Computed values

alpha-Al2O3 in R-3c, C on O's site next to Hf on Al's site, charge 0, spin 1/2, about C1 symmetry, nucleus: Al with 5 O at 1.83 to 2.09 Å and 1 C at 1.94 Å, 1.94 Å from the atom with the most spin
functional: HSE06
remark: the isotropic part lacks core polarization
principal ²⁷Al hyperfine coupling of smallest magnitude: -20.1 MHz
principal ²⁷Al hyperfine coupling of second-largest magnitude: -27.7 MHz
principal ²⁷Al hyperfine coupling of largest magnitude: -28.3 MHz

aluminium nitride, complex of a substitutional Ca impurity at the Al site and a substitutional Zn impurity at the Al site, charge 0, spin 1, about C1 symmetry, nucleus: Al with 4 N at 1.86 to 1.90 Å, 1.9 Å from the atom with the most spin, the higher in isotropic coupling's size of 2 such
functional: HSE06
remark: the isotropic part lacks core polarization
principal ²⁷Al hyperfine coupling of smallest magnitude: -13.0 MHz
principal ²⁷Al hyperfine coupling of second-largest magnitude: -14.0 MHz
principal ²⁷Al hyperfine coupling of largest magnitude: -14.3 MHz